Computed values

| crystal | space group | case | theory | remark | E_f [eV] |
|---|---|---|---|---|---|
| AlInAsSb | P3m1 | neutral V_Al defect, relative to the pure elements, supercell of 36 atoms | DFT-LDA | doubtful: it includes the strain energy of another functional's geometry | 2.8 |
| Mg12RhIn3 | P4/mmm | neutral Mg vacancy (site 4 of 5), 32-atom cell, from the pure elements | vdW-DF-cx | doubtful: it includes the strain energy of another functional's geometry | 0.9 |
| Ga₂ZnCu₉ | P4/mmm | neutral V_Cu defect (site 2 of 4), relative to the pure elements, supercell of 48 atoms | PET-OMat-S (machine-learned potential) | - | 0.7 |
| FeMn₇ | Fm-3m | neutral V_Fe defect, in the manganese-rich limit, using a cell of 32 atoms | DFT-LDA | doubtful | 2.6 |
| Au₃Rb₂Fr | P4/mmm | neutral V_Au defect (next to 6 Au, 4 Fr and 4 Rb), relative to the pure elements, supercell of 24 atoms | r²SCAN | - | 0.4 |
| ZnCd₅S₃Te₃ | Cm | neutral Te_Cd defect (site 4 of 5), relative to the pure elements, supercell of 36 atoms | HSE | doubtful: it includes the strain energy of another functional's geometry | 2.7 |
| Nb₃ZrMg₄N₈ | R-3m | neutral Zr_Mg defect (site 1 of 2), relative to the pure elements, supercell of 32 atoms | optPBE-vdW | - | -1.4 |
| Ni₂LaGeN | C2/c | neutral V_N defect, relative to the pure elements, supercell of 30 atoms | GAM | doubtful: it includes the strain energy of another functional's geometry | 0.3 |
| Hf3VS8 | P2/m | neutral Hf vacancy (site 3 of 3), 24-atom cell, from the pure elements | r²SCAN | doubtful: it includes the strain energy of another functional's geometry | 8.3 |
| SrMg2Ti2O7 | Imm2 | neutral Ti vacancy, 24-atom cell, from the pure elements | r²SCAN | - | 15.8 |
| WTi₄Ge₃ | C2/c | neutral V_Ge defect (next to 8 Ti and 2 W), relative to the pure elements, supercell of 32 atoms | SCAN+rVV10 | doubtful: it includes the strain energy of another functional's geometry | 4.1 |
| YLaCN₂O₂ | P3m1 | neutral V_La defect, relative to the pure elements, supercell of 28 atoms | HSE | doubtful: it includes the strain energy of another functional's geometry | 13.1 |
| SnGa₂Ag₉ | P4/mmm | neutral V_Ga defect, relative to the pure elements, supercell of 24 atoms | OFR2 | doubtful: it includes the strain energy of another functional's geometry | 0.6 |
| HgNaCsTe₂ | I-4m2 | neutral Na_Hg defect, relative to the pure elements, supercell of 45 atoms | DFT-LDA | doubtful: it includes the strain energy of another functional's geometry | -0.4 |
| K2Ca2SbBi | P4mm | neutral K vacancy (next to 1 Sb), 24-atom cell, from the pure elements | MACE-MPA-0 (machine-learned potential) | - | 1.2 |
| Al₄CoRu₃ | P4/mmm | neutral V_Ru defect (8-fold site), relative to the pure elements, supercell of 32 atoms | GGA-PBEsol | - | 1.4 |